First-principles data

We ran PBE+D3 on Cu2InGaO4 (P-3m1) and found that its wavenumber of the lowest-lying optical phonon at the Brillouin zone centre (negative if imaginary) is 43.24 cm^-1.

We ran PBE+U on Ba3V2AlO9 (Cm) and found that its average volume per atom is 12.8 Å³/atom.

When Hf2ZrO6 (I4/mmm) is calculated with PW91, the calculated E_gap is 3.55 eV.

We ran HSE06 on ScCu2InO4 (P-3m1) (uniaxially strained by +1% along [1-100]) and found that its calculated E_gap is 1.94 eV.